formula & space group & case & method & remark & result \\
\hline
gaseous Cr(C2H4)(CO)4 & - & name: tetracarbonyl(ethylene)chromium & ωB97X-D3(BJ) & - & Hirshfeld charge on the Cr atom 0.29 e; Hirshfeld charge on the ethylene ligand 0.01 e; least positive Hirshfeld charge on one carbonyl ligand -0.11 e; most positive Hirshfeld charge on one carbonyl ligand -0.05 e \\
monoclinic gallium(III) oxide & - & chlorine dopant on an oxygen site next to a lithium dopant on a gallium site (Cl$_{O}$–Li$_{Ga}$), charge 0, spin 1/2, on the Ga site with 4 O at a mean 1.84 Å and the O site with 3 Ga at a mean 1.91 Å, about C1 symmetry, nucleus: Ga with 4 O at 1.83 to 1.86 Å, 3.28 Å from the atom with the most spin & PBEsol on HSE06 geometries & the sign means little, as η is near 1 & quadrupole coupling eQVzz/h of ⁶⁹Ga 17.4 MHz \\
an N vacancy with added 2 H near the interface of SiO2 on the polar faces of GaN & - & 1.3 Å into the GaN from interface 1, the Ga face, (0001), of GaN against SiO2 & HSE06 & one site in one model; the defect moves or rebonds away from this site; its depth differs with its charge & net spin moment (charge state +1) 0.00 μB \\
single W adatom on Mo(110) with 0.25 ML Ag substituted into the top layer & - & - & r²SCAN+rVV10 & the added element's arrangement is assumed & distance to the nearest Mo atom (at the easiest hop's saddle) 2.30 Å; height above the clean surface's outermost atom (at the easiest hop's saddle) 1.18 Å; Bader charge (at the easiest hop's saddle) 0.00 e; magnitude of its Hirshfeld spin moment (at the easiest hop's saddle) 0.00 μB \\
gaseous SeH(SiH3) & - & name: hydrido(silyl)selenium & G0W0@ωB97X-D3(BJ)//ωB97X-D3(BJ) & not checked against measurements & binding energy of occupied level 7 (counted from the highest, with levels of like energy grouped) 22.4 eV \\
rhombohedral Bi2Se3 & R-3m & Pt on Bi's site & HSE06 & - & distance from the Pt atom to its nearest neighbour, Se (charge +1) 2.52 Å; displacement of the Pt atom from the lattice site (charge +1) 0.33 Å; distance from the Pt atom to its nearest neighbour, Se (charge -1) 2.48 Å; displacement of the Pt atom from the lattice site (charge -1) 0.32 Å \\
single Ta adatom at a close-packed step of fcc Co(100) & - & - & RPBE & the same calculation in r2SCAN+rVV10 missed its lab check on metal adatoms; the adatom is metastable, as it's lower once it enters or rearranges the surface & adsorption energy at the step's foot, from the free atom (negative if bound) -6.743 eV \\
GaAlSb2 & P-4m2 & Pb on Ga's site, an ordered alloy & r²SCAN+rVV10 with HSE06 band edges & not converged with the cell's size; spin-orbit coupling matters here, and is left out; this method missed its lab check & transition level above valence band (+1/0) 0.87 eV; transition level below conduction band (+1/0) 0.22 eV \\
MFM capacitor at 0 V (ferroelectric: tetragonal P4mm PbTiO$_{3}$ (001), both electrodes: Ir (001)) & - & 16 cation planes thick, ending in TiO2 below and PbO above, fcc Ir strained to fit the film, abrupt single-domain model, at the bottom electrode & RPBE on r²SCAN+rVV10 geometries & the same calculation in r2SCAN+rVV10 missed its lab check; carriers spilled into the film in r2SCAN+rVV10, so barriers and fields reflect a pinned band edge, not the interface; includes any change in the interface's bonding & change in the electron barrier on polarization switching (pointing away from the electrode minus toward it) 1.04 eV \\
gas-phase reaction ZnCl2 + (CH3)2NNH2 → Zn(CH3N(CH3)NH)Cl + HCl & - & - & r²SCAN-D4//ωB97X-D3(BJ) & - & reaction enthalpy at 298 K 96.6 kJ/mol \\
gas-phase ligand-exchange reaction RuF5 + SiH(CH3)3 → RuHF4 + SiF(CH3)3 & - & - & CCSD(T)//ωB97X-D3(BJ) & not checked against measurements & reaction enthalpy at 298 K -254.7 kJ/mol \\
Σ3 (111)/[1-10] STGB in RhAl crystallising in the CsCl type & - & tension normal to the boundary at 0 K, lateral lattice fixed, 28-site bicrystal, minimum width 4.2 Å, boundary spacing 12 Å, 450 eV cutoff & r2SCAN & - & mean lateral stress (at the highest normal stress, tension positive) 12.2 GPa; shear stress on the boundary plane (at the highest normal stress) 0.0 GPa \\
La_i in amorphous Ta$_{3}$N$_{5}$ & - & charge state +3, E$_{F}$ at midgap, averaged over the lowest-energy site of each cell & r²SCAN+rVV10 on r²SCAN geometries & not checked against measurements; a learned potential made the glass & solution energy (against bulk La) -6.58 eV; solution energy (against a free La atom) -10.80 eV \\
c-BN & - & zinc atom occupying a boron lattice site, charge 0, spin 1/2, about C3v symmetry, nucleus: N with 4 B at 1.55 to 1.57 Å, 5.36 Å from the atom with the most spin, mean of 3 alike & DD-PBE0 on HSE06 geometries & - & isotropic ¹⁴N hyperfine coupling a 1.27 MHz; axial ¹⁴N hyperfine coupling b (A∥ = a + 2b) 0.82 MHz; quadrupole coupling eQVzz/h of ¹⁴N -0.27 MHz; net spin on the atom (in its Voronoi cell) 0.012 electrons \\
non-crystalline In-Ga oxide of metal composition In:Ga = 1:5 & - & In atom (neighbours O at 2.08, 2.10, 2.10, 2.17 and 2.38 Å; nearest metal Ga at 3.05 Å; 4.98 Å from the defect) at an O vacancy holding one H (charge 0; as H on metal; the missing O was bonded to 1 In and 2 Ga; nearest metals Ga at 1.8 Å, Ga at 2.2 Å, In at 2.2 Å, Ga at 2.9 Å and Ga at 3.3 Å) & HSE06 on r²SCAN geometries & a learned potential made the glass; it may ionize in a larger cell; this form is never the stable one in HSE06 & net s spin on the atom (in its PAW sphere) 0.006 electrons; net p spin on the atom (in its PAW sphere) 0.003 electrons; net d spin on the atom (in its PAW sphere) 0.001 electrons \\
near-interface N_O plus H in an a-SiO$_{2}$/a-InGaZnO$_{4}$ stack & - & distance from interface 1 into the amorphous SiO$_{2}$: 1.3 Å & TASK & one site in one model; one charge is only metastable; the passivant doesn't stay bonded at the defect; the same calculation in HSE06 missed its lab check & transition level above valence band of amorphous InGaZnO4 (+1/0) -0.64 eV \\
4H-silicon carbide & P6$_{3}$mc, hexagonal & phosphorus dopant on a silicon site next to fluorine in an interstitial position (P$_{Si}$–F$_{i}$), 4H polytype, charge +1, spin 1/2, on the quasi-cubic site of Si, about C1 symmetry, nucleus: C with 4 Si at 1.87 to 1.89 Å, 2.68 Å from the atom with the most spin & HSE06 & this charge is never the stable one & isotropic ¹³C hyperfine coupling a 37.8 MHz; axial ¹³C hyperfine coupling b (A∥ = a + 2b) 6.01 MHz; net spin on the atom (in its Voronoi cell) 0.059 electrons; net s spin on the atom (in its PAW sphere) 0.006 electrons; net p spin on the atom (in its PAW sphere) 0.031 electrons \\
H at an interstitial site in amorphous In-Ga-Zn oxide (In:Ga:Zn = 1:2:1 at. ratio) & - & N = 171 atoms, sample 8 & HSE06 (relaxed in HSE06) & a learned potential made the glass; the activation energy is too high, to judge by measurements & long-range migration barrier from the deepest site (charge +1) 1.49 eV \\
W single adatom on graphene, 1.5% biaxial stretch & - & - & transition-state theory on rev-vdW-DF2 & the same calculation in r2SCAN+rVV10 missed its lab check on barriers; relaxed in another spin state, of nearly the same energy; assumes that the spin changes freely along the path; functionals disagree on its spin; the prefactor is assumed, and may be tenfold off; only a scale, as the barrier is under 3 kT & rate per path of hopping in the easiest direction (400 °C) 9.9e+11 s⁻¹ \\
amorphous In-Zn oxide (In:Zn = 1:1) & - & O atom (bonded to 2 In and 2 Zn; 2.71 Å from the defect) at interstitial H (charge -1; as H on metal; nearest metals Zn at 1.6 Å, Zn at 1.6 Å, In at 2.9 Å, In at 2.9 Å and In at 3.2 Å) & HSE06 on r²SCAN geometries & such values missed their lab check; a learned potential made the glass; usually not the lowest form at this charge; includes a lasting rearrangement of the glass & quadrupole coupling C_Q of ¹⁷O 1.28 MHz \\
Si(100)-(2×1), with one Br on each dimer atom & - & surface Si atom (bonded to 3 Si, and to C of the adsorbate; 2.0 Å below the adsorbate-free surface's top heavy atom) beside reacted InMe3 (split into C2H6BrIn (with Br from the slab, with no bond to the surface) and CH3 (on Si)), coverage 0.85 per nm² & r²SCAN+rVV10 & other products may be lower & shortest bond length Si-Si 2.36 Å; longest bond length Si-Si 2.41 Å; bond length Si-C (to the adsorbate) 1.87 Å \\
amorphous oxide with a metal composition of In:Ga:Zn = 5:1:3 & - & O atom (bonded to 4 In; to 4 In and 1 Zn without the defect; 3.51 Å from the defect) at an O vacancy holding one H (charge -1; as H on metal; the missing O was bonded to 2 In and 2 Zn; nearest metals In at 1.7 Å, In at 2.0 Å, Zn at 2.3 Å, Zn at 2.9 Å and Ga at 3.6 Å) & r2SCAN & not checked against measurements; a learned potential made the glass; it may ionize in a larger cell; metals trap two of the electrons, and in HSE06 such forms are almost never as stable as charge +1; without the cell's charged background, about 0.2 eV higher per unit of positive charge; with the core hole its sign may differ & initial-state O 1s binding-energy shift (relative to its element's mean in the defect-free film) -0.08 eV; initial-state O 1s binding-energy shift (relative to the same atom without the defect) -0.44 eV \\
orthorhombic iridium monosilicide (IrSi) & Pnma, orthorhombic & S bound to the Si vacancy, S coordinated by 6 Ir and 2 Si & r2SCAN & - & Bader charge of S -0.36 e; Bader volume of S 14.0 Å³ \\
reaction CF* → C* + F* on Ru(0001) precovered with 3.9 CN per nm² & - & A = 1.02 nm² & rev-vdW-DF2 & - & C-F distance in the transition state (breaking bond) 1.83 Å; magnitude of the transition state's imaginary frequency (rigid slab) 240 cm-1; net Bader charge on the adsorbate in the transition state -0.83 e; zero-point correction to the forward barrier -0.05 eV \\